Calculated properties

AgCs₃O (space group P6₃/mmc, hexagonal); DFT-r2SCAN; static k value: 10.0